Simulation summary

PBEsol run on Si(100)-(2×1), with one OH and one H on each dimer, and every OH on the same side of the row, band of the symmetric Mo-O stretch of O bonded to Mo (one mode per cell) at the reacting site after the step O-H* + MoO2Cl2 → O-MoO2Cl* + HCl, 1.2 nm² cell (remark: the product may have lower forms) finished: harmonic wavenumber = 994 1/cm
PBEsol at r²SCAN's lattice run on α-quartz silicon(IV) oxide (space group P3221), H–C defect pair (H_{i}–C_{Si}), charge -1, C1 symmetry, local vibrational mode: the highest of 6, mainly a stretch of C-H finished: harmonic wavenumber = 2828 1/cm